Calculated properties

Within LDA, the point defect Sn_Ge (9-fold site) in Y₅Ge₆ (#65) (1 in 18) (remark: doubtful: it includes the strain energy of another functional's geometry) is found to have a ΔE_sub of 0.48 eV.
Within HSE06, the point defect Ge_Te in Bi₂O₂Te (#139) (1 in 5) is found to have a ΔE_sub of 2.19 eV.
The point defect Ga_Sn (8-fold site) in Sn₃Rh₅ (#65) (1 in 12) was studied in r²SCAN+SOC (remark: doubtful: it includes the strain energy of another functional's geometry), where its ΔE_sub equals -0.40 eV.
The point defect Sb_Al in double perovskite TaAlSr₂O₆ (#225) (1 in 4) was studied in SG4, where its ΔE_sub equals 7.16 eV.
Within PET-MAD-S 1.6+D3(BJ) (machine-learned potential), the point defect Cd_Cu in chalcopyrite GaCuSe₂ (#122) (1 in 10) is found to have a ΔE_sub of -0.21 eV.
Within r2SCAN, the point defect Nb_Cr in CrTa₂C₃ (#164) (1 in 8) is found to have a ΔE_sub of -1.28 eV.
The point defect C_Ge (site 1 of 5) in Sn₅Ge₅Si₂ (#156) (1 in 15) was studied in HSE06, where its ΔE_sub equals 2.25 eV.
Within SevenNet-l3i5 (machine-learned potential), Mn substituting for Ir (next to 1 Co and 6 La) in La6Ir2CoAu (R3) (1 in 6) is found to have a ΔE_sub of 2.93 eV.
Within r²SCAN+D4, the point defect Br_S (site 3 of 4) in Zn₈S₄Se₃Te (#156) (1 in 12) (remark: doubtful: it includes the strain energy of another functional's geometry) is found to have a ΔE_sub of 2.03 eV.
Au substituting for Hg (7-fold site) in CsHg (P-1) (1 in 16) was studied in optPBE-vdW (remark: doubtful: it includes the strain energy of another functional's geometry), where its ΔE_sub equals -0.31 eV.
The point defect Y_La in LaCs₃I₆ (#84) (1 in 4) was studied in r2SCAN, where its ΔE_sub equals 0.39 eV.
Within r2SCAN, the point defect Cl_Se in Hg₄S₂SeTe (#25) (1 in 4) is found to have a ΔE_sub of -0.30 eV.
Within LDA, Al substituting for Si (site 1 of 4) in Ge2Si2C (Imm2) (1 in 20) (remark: doubtful: it includes the strain energy of another functional's geometry) is found to have a ΔE_sub of 0.50 eV.
The point defect Ti_Nb in Nb₆Mg₃O₁₁ (#164) (1 in 12) was studied in r²SCAN+D3(BJ), where its ΔE_sub equals -0.70 eV.
Within HSE06, Sb substituting for Ge (site 4 of 5) in Ge5Si3C6 (Cm) (1 in 15) (remark: doubtful: it includes the strain energy of another functional's geometry) is found to have a ΔE_sub of 2.34 eV.
Within HSE06, the point defect Bi_Ba (10-fold site) in Ba₃SiO₅ (#140) (1 in 12) (remark: doubtful: it includes the strain energy of another functional's geometry) is found to have a ΔE_sub of 5.31 eV.
Within HSE06, the point defect As_Si in SnGe₅Si₂ (#38) (1 in 8) (remark: doubtful) is found to have a ΔE_sub of 0.47 eV.
Within HSE06, the point defect Al_Si (next to 2 Ge and 8 W) in W₁₀GeSi₅ (#5) (1 in 10) is found to have a ΔE_sub of 0.10 eV.
The point defect Ge_Ga in GaIn₃As₃Sb (#160) (1 in 4) was studied in HSE06 (remark: doubtful), where its ΔE_sub equals 1.36 eV.
The point defect Ag_Au in AuV₅ (#65) (1 in 4) was studied in WC (remark: doubtful: it includes the strain energy of another functional's geometry), where its ΔE_sub equals 1.08 eV.
Within PBEsol, the point defect Hf_In in VInO₄-V (1 in 4) is found to have a ΔE_sub of -5.29 eV.
Within AM05, the point defect As_Ge in PtLaGeSi (#11) (1 in 8) (remark: doubtful: it includes the strain energy of another functional's geometry) is found to have a ΔE_sub of -0.34 eV.
Within vdW-DF2, vanadium replacing Zn in stannite ZnCu₂SiTe₄ (1 in 5) (remark: doubtful: it includes the strain energy of another functional's geometry) is found to have a ΔE_sub of 1.11 eV.
The point defect Sc_La (8-fold site) in X1-La₂SiO₅ (1 in 8) was studied in r2SCAN, where its ΔE_sub equals 1.49 eV.